Calculated properties

When the neutral point defect V_Pt in IrPtCuAl in F-43m (pure-element reservoirs, 32-atom supercell) is calculated with HSE (remark: doubtful: it includes the strain energy of another functional's geometry), the formation energy E_f is 2.10 eV. We ran GGA-PBEsol on the neutral point defect I_i in AcHgO6I in P312 (pure-element reservoirs, 27-atom supercell) and found that its formation energy E_f is 2.79 eV.